DFT results

At the AM05 level, Mn_Rh^{×} (next to 2 Ge and 6 Mn) in trigonal Mn2Rh3Ge (P-3m1) (supercell size: 36 atoms, reference: pure elements) (remark: doubtful: it includes the strain energy of another functional's geometry) shows a formation energy of 0.9 eV. According to r2SCAN meta-GGA, Va_Ga^{×} (site 3 of 6) in orthorhombic Ga8As5Sb3 (Pmm2) (32-atom supercell) has a mean outward shift of the defect site's first shell of neighbours of -0.141 Å and a largest shift of a host atom of 0.181 Å. At the r²SCAN+rVV10 level, Va_Co^{×} (9-fold site) in monoclinic NbCo2Te3 (P21/m) (24-atom supercell) shows a density of states within about 0.4 eV of the Fermi level of 0.511 states/eV per atom, a spin polarisation near the Fermi level of -38.66 %, a net spin moment of the cell of 8.354 μB and a largest spin moment on one atom of 1.680 μB. At the HSE06 hybrid DFT level, the (110) face of tetragonal MnCoGa (I4mm) (6.3 Å thick film) shows a calculated band gap of 0.0 eV.